Calculated properties

We ran DFT-PBEsol on a HfTiPt₄Zn₂(111) slab (space group P4/mmm) and found that its surface formation energy is 2.12 J/m2. We ran DFT-r2SCAN on a HgGaAlGeAs₄(110) slab (space group P222) and found that its surface formation energy is 0.56 J/m2. When a Bi₂S₃(213̄0) slab (space group P6₃mc) is calculated with r2SCAN+rVV10 (remark: perhaps lowered by a distortion), the surface formation energy is 0.51 J/m2. When a CuFe₄AlS₈(022̄1) slab (space group R3m) is calculated with DFT-r2SCAN, the surface formation energy is 0.55 J/m2. We ran r2SCAN+rVV10 on the (102) surface of Be2TeSe (space group I-42d) and found that its surface formation energy is 0.62 J/m2. We ran r2SCAN+D4 on a Li₂Ag₄Te₃(011̄3) slab (space group P3̄m1) (remark: perhaps lowered by a distortion) and found that its surface formation energy is 0.36 J/m2. We ran DFT-r2SCAN on a Cu₂CdSiO₄(001) slab (space group I4̄2m) and found that its surface formation energy is 0.52 J/m2. When the (112) surface of Nb19Ge5 (space group Pmmm) is calculated with DFT-r2SCAN, the surface formation energy is 2.19 J/m2. We ran DFT-r2SCAN on the (0001) surface of ScW4C5 (space group P63/mmc) and found that its surface formation energy is 3.59 J/m2. When a BeB₂CN₄(111) slab (space group Cm) is calculated with r2SCAN+rVV10 (remark: may be polar), the surface formation energy is 2.59 J/m2. We ran DFT-r2SCAN on the (11-20) surface of InGaTe2 (space group R3m) and found that its surface formation energy is 0.49 J/m2. We ran DFT-r2SCAN on the (102) surface of C11b NbSi2 (space group I4/mmm) and found that its surface formation energy is 1.94 J/m2.